Computed values

skippenite (Bi2Se2Te), 2D form, 3L / r²SCAN+rVV10 / mh* (harmonic average over directions): 0.297 m₀
Al6BGaN8 (F-43m, no. 216) / PBE+D3(BJ) (remark: doubtful: it includes the strain energy of another functional's geometry) / ΔHf: -1.2 eV atom⁻¹
Al3Rh (Pm-3m, no. 221), neutral H_i defect, 32-atom simulation cell / PBEsol / maximum change in position of a host atom: 0.046 angstrom
indium(III) fluoride (R-3c, no. 167), (11-20) surface, 5.4 Å thick film / LDA (remark: doubtful: it includes the strain energy of another functional's geometry) / surface energy per unit area: 0.9 J/m2
As5Ga6Sb (R3, no. 146), Si_As defect (site 3 of 3), x_Si = 10% / r2SCAN / a-axis length: 6.983 angstrom / lattice parameter c: 20.12 angstrom / mean dopant–neighbour distance over the 4 closest atoms: 2.397 angstrom / relative change in mean atomic volume: -0.439 %
BiSbSeTe2 (P2_1/m, no. 11) / r²SCAN+D3(BJ) / a-axis length: 7.370 angstrom / unit-cell parameter b: 4.247 angstrom / lattice parameter c: 10.51 angstrom / theoretical density: 6.899 g/cm3 / average nearest-neighbor distance ⟨dNN⟩: 2.967 angstrom / conventional unit-cell parameter β: 103.4 degrees
ordered K0.5Rb0.5AlGeO4 (P3, no. 143) / MACE-MPA-0 (machine-learned potential) / maximum zone-centre vibrational frequency of the computational cell: 963.8 cm^-1
zinc telluride, (110) surface, 6.4 Å thick film / HSE06@PBE / electron affinity: 3.5 eV; vs experiment: ZnTe (zincblende, F-43m): electron affinity 3.53 eV
rhombohedral elemental antimony (R-3m, no. 166), Ga_Sb defect, site fraction 1/32 / PBE / substitution energy E_sub: 0.3 eV
Al2N3Y (P-3m1, no. 164), (10-10) surface, 13.4 Å thick film / BLYP (remark: doubtful: it includes the strain energy of another functional's geometry) / surface energy per unit area: 1.4 J/m2
AlIn4As3Sb2 (Cm) / r²SCAN0 (remark: doubtful: it includes the strain energy of another functional's geometry) / excess enthalpy over a mechanical mixture of Cm In5As3Sb2 and Cm Al5As3Sb2: 5.302 meV atom⁻¹
fct iron platinum, (101) surface, 4.4 Å thick film / PBE (remark: doubtful: it includes the strain energy of another functional's geometry) / surface energy per unit area: 1.9 J/m2
ScAlN2 (P4/mmm) / WC / calculated direct band gap: 0.560 eV
MgO6Zn5 (Cm, no. 8), neutral V_O defect (site 5 of 6), 36-atom simulation cell / PBEsol / mean outward NN displacement Δr around the defect: -0.163 angstrom / maximum change in position of a host atom: 0.274 angstrom
ordered MoSe1.5Te0.5 (Cm, no. 8) / GLLB-SC / mh* (harmonic average over directions): 1.065 m₀
Li2TaNbO6 (R3) / HSE06 (remark: doubtful: it includes the strain energy of another functional's geometry) / excess enthalpy over a mechanical mixture of R-3 LiNbO3 and R-3 LiTaO3: 1.130 meV atom⁻¹